With PBEsol, we obtain for Mg_4 cluster adsorbed on Ti(0001) (lowest form found, unreacted with the surface) (remark: the same calculation in r2SCAN+rVV10 missed its lab check; a larger cell may hold a lower, longer shape; the program warned about an electronic state; the slab's magnetism may be an artefact) a binding energy per atom against isolated adatoms (positive if bound) of 0.03 eV, an energy to detach one atom as an isolated adatom of 0.01 eV, an energy per atom relative to the bulk metal of -0.45 eV, a binding energy per atom against free atoms (positive if bound) of 2.17 eV and an energy to split into adsorbed clusters of 2 and 2 atoms of 0.06 eV.

Calculations on gaseous MoFCl4 (name: tetrachlorofluoromolybdenum) with binary-encounter-Bethe (BEB) theory on G0W0 levels//ωB97X-D3(BJ) (remark: not checked against measurements) yield an electron-impact ionization rate coefficient (Maxwellian electrons, kT = 2 eV) of 3.3e-16 m³/s, an electron-impact ionization rate coefficient (Maxwellian electrons, kT = 3 eV) of 3.2e-15 m³/s, an electron-impact ionization rate coefficient (Maxwellian electrons, kT = 5 eV) of 2.4e-14 m³/s and an electron-impact ionization rate coefficient (Maxwellian electrons, kT = 10 eV) of 1.3e-13 m³/s.